Crystal  Symmetry  System  Method  Remark  Total magnetic moment per atom [μB per atom]  lab value
Ga16Co6RuTa6  #225  -  PBE  -  0.0  -
CrMo3N4  #12  -  PBEsol  -  0.0  -
IrCo  R-3m  +1.6% uniaxial strain along [11-20]  r²SCAN+rVV10  not the ground state  1.3  -
Fe3SnSi  R3m  +2% biaxial strain in the (0001) plane, other dimensions held  PBE  -  1.1  -
Na6NiB4O10  P-1  -  PBE+U  -  0.1  -
V2K2CsF9  #194  -  PBE+U  -  0.3  -
2H-MnBaO3  #194  -  PBEsol  not the ground state  0.6  -
NiAs-type CrTe  #194  -  LDA  -  1.9  saturation moment per atom = 1.2 μB
CrNb2WN4  #164  -  HSE06  not the ground state  0.1  -
CoNiBr4  -  sheet  vdW-DF-cx  -  0.8  -
Heusler MnCo2Ga  Fm-3m  -  PBEsol  -  1.0  saturation moment per atom = 1.01 μB (cubic Heusler)
NbHf4CrN6  #164  +2.4% [0001] uniaxial strain, lateral dimensions fixed  HSEsol  -  0.2  -